Computed values

In3B3P5As (P3m1, No. 156), Ga_B center (next to 3 As and 1 P), site fraction 1/9 | r2SCAN | substitutional energy: -1.4 eV
columbite TiO2, Co_Ti center, site fraction 1/8 | HSE06 | substitutional energy: 8.0 eV
beta1-AlCu3, Rh_Cu center (next to 8 Cu), site fraction 1/24 | TM (remark: doubtful: it includes the strain energy of another functional's geometry) | substitutional energy: -0.6 eV
InPd3 (Pm-3m, No. 221), Sr_In center, site fraction 1/8 | optPBE-vdW | substitutional energy: 0.1 eV